{"formula": "CoKO9P3", "sg": "P-6c2", "xc": "r2SCAN+U", "mean Bader basin volume V_Bader of K [Å³]": 20.1, "mean Bader basin volume V_Bader of Co [Å³]": 9.2, "mean Bader basin volume V_Bader of P [Å³]": 2.9, "mean Bader basin volume V_Bader of O [Å³]": 16.2}
{"formula": "Hf2PdTa", "sg": "P4/mmm", "xc": "r²SCAN", "average Hf Bader charge [e]": 1.09, "average Ta Bader charge [e]": -0.76, "average Pd Bader charge [e]": -1.42}
{"formula": "PtSTe", "sg": "P3m1", "xc": "r2SCAN+rVV10", "remark": "metallic, and in good metals electrons carry most of the heat", "ratio of bulk modulus to shear modulus": 1.59, "longitudinal elastic wave velocity (vl) [km s⁻¹]": 3.55, "shear-wave speed cs [km s⁻¹]": 2.07, "mean acoustic wave velocity [km s⁻¹]": 2.30, "Debye characteristic temperature [K]": 248, "κL,min [W/(m·K)]": 0.56}
{"formula": "PScTe", "sg": "Pmmn", "xc": "r2SCAN+rVV10", "wavelength of the dip in R(λ) [nm]": 560, "reflectivity at the dip wavelength [%]": 32}
{"formula": "Br3Cu3P4S3", "sg": "Pnma", "xc": "r²SCAN", "enthalpy of formation [eV atom⁻¹]": -0.33}
{"formula": "HfSnTa", "sg": "I4/mmm", "xc": "r²SCAN", "density of states at the Fermi level with spin-orbit coupling [per eV per atom]": 0.44}
{"formula": "AgRhO2", "sg": "P63/mmc", "xc": "r²SCAN", "ab-plane effective electron mass [m0]": 0.52, "effective mass of electrons along the crystallographic c axis [m0]": 0.44}
{"formula": "IrRhSc2", "sg": "P4/mmm", "xc": "r²SCAN", "ε2 at 3 eV excluding the intraband (Drude) term": 6.1, "ε2 at 5 eV excluding the intraband (Drude) term": 17}